Computed values

According to GW (G0W0 from PBE), Ge1 Si2 (Imm2) ((001) in-plane biaxial strain of +1.6%) has a calculated band gap Eg of 0.72 eV. According to HSE06@PBE, ordered InSe0.5S0.5 (Pm) (-2% axial strain in the [100] direction) has a calculated band gap Eg of 1.30 eV. At the GW (G0W0 from PBE) level, zinc-blende Si0.5Ge0.5 shows a calculated band gap Eg of 1.03 eV. When Si0.5Ge0.5 (alloy, amorphous) is measured, the optical gap is 1.43 eV (film, hydrogenated a-Si,Ge:H, about 50 at.% Ge, magnetron sputtered, Tauc plot). According to mBJ, Fe3 Ga1 O6 (R3) ((0001) in-plane biaxial strain of -1%) has a calculated band gap Eg of 2.16 eV. At the r2SCAN0 level, Cd1 Mn1 S2 (Cm) shows a calculated band gap Eg of 3.89 eV. Experiment gives Mn0.5Cd0.5S (alloy) an optical gap of 2.24 eV (powder, direct-gap plot, (αhν)^2, diffuse reflectance Tauc plot). At the GGA-PBEsol level, Au1 In4 Ni7 (P2/m) (+4.5% shear deformation between [100] and [010]) shows a calculated band gap Eg of 0.00 eV. According to TPSS, SrHfO2 (R3m) has a calculated band gap Eg of 0.49 eV. According to PBE0@PBE, Al1 As1 Ga1 P1 (Pmm2) (-2.4% axial strain in the [010] direction) has a calculated band gap Eg of 2.30 eV. At the r²SCAN level, Ge6 Hf1 Ta2 (C222) ((100) in-plane biaxial strain of -3%) shows a calculated band gap Eg of 0.00 eV. According to WC, InGa4Al3Sb8 (R3m) (remark: doubtful: the result may owe much to the strain of another method's geometry) has a calculated band gap Eg of 0.00 eV. According to DFT-LDA, Al1 Mg1 (Fd-3m) has a calculated band gap Eg of 0.00 eV. Experiment gives Al1 Mg1 (phase not stated) a band gap of 0 eV (metallic, no gap). At the HSE06@PBE level, Al1 Ga1 In2 O6 (P-6m2) (+1.5% axial strain in the [0001] direction) shows a calculated band gap Eg of 3.40 eV. At the DFT-LDA level, a freestanding sheet of ZrMo2O8 (zirconium molybdate) (in-plane εxx = εyy = +0.5%) shows a calculated band gap Eg of 3.10 eV. According to SCAN, ordered Sn0.5Ge0.5O (P4/nmm) has a calculated band gap Eg of 0.88 eV. At the HSE03 level, LiBiO3 (lithium bismuthate) (R-3c) (same cell size and shape as LiNbO3) shows a calculated band gap Eg of 2.22 eV. Measurements on unstrained LiBiO3 (Pccn) find an optical gap of 1.7 eV (diffuse reflectance). According to DFT-LDA, Ag2 Ni1 Sn1 (Pm) ((001) in-plane biaxial strain of +0.75%) has a calculated band gap Eg of 0.00 eV.